Calculated properties

crystal & symmetry & theory & remark & ΔH$_{f}$ [eV atom⁻¹] \\
\hline
LiCa$_{2}$NS & No. 123 & GGA-PBEsol & - & -1.30 \\
Li6PO5F & F-43m & SevenNet-l3i5 (machine-learned potential) & - & -2.26 \\
V3Ru & Pm-3n & rMS-RPBEl & - & -0.30 \\
MnSnF$_{6}$ & No. 148 & BLYP & not the ground state; doubtful: it includes the strain energy of another functional's geometry & -2.51 \\
WSSe & No. 156 & optB86b-vdW & doubtful: it includes the strain energy of another functional's geometry & -0.75 \\
Ta$_{3}$Pd & No. 223 & MS2 & - & -0.17 \\
Ti$_{5}$Pt$_{3}$ & No. 65 & HSE & - & -0.79 \\
CdHg$_{2}$ZnTe$_{4}$ & No. 160 & DFT-LDA & - & -0.24 \\
Zn2OS & I-42d & vdW-DF2 & - & -1.30 \\
InPS2Se2 & C2 & r²SCAN+D3(BJ) & - & -0.46 \\
LaZnGe & No. 191 & vdW-DF-C09 & doubtful: it includes the strain energy of another functional's geometry & -0.53 \\
HfTiMoPt & No. 99 & r²SCAN+rVV10 & - & -0.65 \\